Q: What does DFT-PBEsol give for RaMgPH (P3m1, no. 156) ((0001) plane strained biaxially by +1%, remaining dimensions unchanged) (remark: without LO-TO splitting)?
A: The top zone-centre optical mode is 930 cm-1.

Task: estimate the PET-OMAD-S (machine-learned potential) result for InAlBP$_{3}$ (Cm, no. 8) (remark: without LO-TO splitting).
Answer: top zone-centre optical mode 685 cm-1

Q: What does DFT-PBEsol give for In$_{4}$PN$_{2}$Sb (P$\bar{4}$m2, no. 115) (remark: without LO-TO splitting)?
A: The top zone-centre optical mode is 442 cm-1.

Task: estimate the Stillinger-Weber (force field) result for Cd$_{4}$HgS$_{4}$Te (Imm2, no. 44) (-2% (001) biaxial strain) (remark: without LO-TO splitting).
Answer: top zone-centre optical mode 378 cm-1

Q: What does MACE-MPA-0 (machine-learned potential) give for CuAuCdGeS$_{3}$Te (P1, no. 1) (external pressure of 2 GPa) (remark: without LO-TO splitting)?
A: The top zone-centre optical mode is 319 cm-1.

Q: What does DFT-PBEsol give for MgLa$_{2}$SiO$_{6}$ (I4/m, no. 87) ((001) plane strained biaxially by +2.4%, remaining dimensions unchanged) (remark: without LO-TO splitting)?
A: The top zone-centre optical mode is 719 cm-1.

Q: What does DFT-PBEsol give for BeCd$_{4}$Se$_{3}$Te$_{2}$ (Imm2, no. 44) (remark: without LO-TO splitting)?
A: The top zone-centre optical mode is 435 cm-1.

Q: What does DFT-r2SCAN give for ZnGa$_{2}$S$_{4}$ (P$\bar{4}$2m, no. 111) (remark: without LO-TO splitting)?
A: The top zone-centre optical mode is 355 cm-1.

Q: What does DFT-PBEsol give for Cs$_{2}$KNaOI$_{2}$ (Immm, no. 71) (-2.4% (001) biaxial strain) (remark: without LO-TO splitting)?
A: The top zone-centre optical mode is 270 cm-1.

Task: estimate the vdW-DF-cx result for CdHgZn$_{2}$S$_{4}$ (P$\bar{4}$2m, no. 111) (remark: without LO-TO splitting).
Answer: top zone-centre optical mode 305 cm-1

Q: What does PET-OMat-S (machine-learned potential) give for FeNi$_{5}$ (P$\bar{6}$m2, no. 187) (remark: without LO-TO splitting)?
A: The top zone-centre optical mode is 296 cm-1.

Task: estimate the DFT (LDA) result for TaNi$_{2}$Si$_{2}$ (I4/mmm, no. 139) (remark: without LO-TO splitting).
Answer: top zone-centre optical mode 573 cm-1

Task: estimate the DFT-PBEsol result for Ga2AlIn2Sb5 (R3m) (remark: without LO-TO splitting).
Answer: top zone-centre optical mode 311 cm-1

Task: estimate the DFT-PBEsol result for Cs$_{2}$KZrOCl$_{5}$ (I4mm, no. 107) (remark: without LO-TO splitting).
Answer: top zone-centre optical mode 815 cm-1

Q: What does DFT-r2SCAN give for CaRu$_{2}$Sb$_{2}$ (I4/mmm, no. 139) (remark: without LO-TO splitting)?
A: The top zone-centre optical mode is 253 cm-1.

Q: What does rVV10 give for SnGe3S4 (Pm) (+2.4% biaxial strain in the (001) plane) (remark: without LO-TO splitting)?
A: The top zone-centre optical mode is 305 cm-1.